Calculated properties

According to PBE, an ordered CsPt2Cd0.5Zn0.5(100) slab in Pmma, orthorhombic has a specific surface energy of 0.26 J m⁻².

At the r2SCAN level, a PtSmGe(100) slab in Pnma, orthorhombic shows a specific surface energy of 1.43 J m⁻².

According to r2SCAN, TiBH in R-3m, rhombohedral has an elongation of the Wulff shape of 1, a degree of flatness of the equilibrium particle shape of 2.26, a largest {hkl} Wulff area fraction of 47 %, a weighted surface energy γ̄ (Wulff shape) of 1.89 J m⁻², a formation energy of a 5 nm nanoparticle of -0.685 eV per atom and a sphericity Ψ of the equilibrium particle shape of 0.82.

At the PBEsol level, Si: silicon with 3 Si added, in charge state +2, structure 70ca5a shows a relative energy (starting structure = 0) of -0.52 eV.